DFT results

compound	system	method	remark	internuclear distance of the oxygen-hydrogen bond [Å]	internuclear distance of the oxygen-silicon bond [Å]	oxygen–gallium bond distance to the adsorbate [Å]
α-cristobalite SiO2 (101) with silanol number α_OH = 4.9 nm⁻² (single silanols)	surface O atom (bonded to H and Si, and to Ga of the adsorbate; 0.1 Å below the adsorbate-free surface's top heavy atom) beside the adsorbed product of the step O-GaMe2* + H2O → O-GaMe(OH)* + CH4 (earlier: GaMe3 binds at O-H and loses Me as CH4), surface coverage 0.61 nm⁻²	r2SCAN+rVV10	the product may have lower forms	0.97	1.67	2.16